crystal	space group	functional	result	measured
LuCu3S3	R-3, #148	DFT (r2SCAN)	energy above hull (E_hull) 8 meV per atom; cohesive energy (E_coh) 4.53 eV atom⁻¹; volumetric mass density 6.46 g/cm³	LuCu3S3 (trigonal, P-3): density = 6.47 g/cm³ (X-ray)
Na6TeO6	R-3	DFT (r2SCAN)	energy above hull (E_hull) 0.0 meV per atom; cohesive energy (E_coh) 3.63 eV atom⁻¹; volumetric mass density 3.57 g/cm³; E_form (SOC) -1.645 eV atom⁻¹	-